{"compound": "*HCOOH → *HCOO + *H on Mo(110) predosed with chlorine to 5.3 atoms nm⁻²", "system": "lateral cell area: 1.12 nm²", "method": "rev-vdW-DF2", "remark": "the barrier may be too high, as the path starts above the reactants' lowest state; the layer rearranges into a higher form than its reference, and a lower one may exist", "O-H distance in the transition state (breaking bond) [Å]": 1.30, "magnitude of the transition state's imaginary frequency (rigid slab) [cm-1]": 1193, "net Bader charge on the adsorbate in the transition state [e]": -0.50, "zero-point correction to the forward barrier [eV]": -0.17}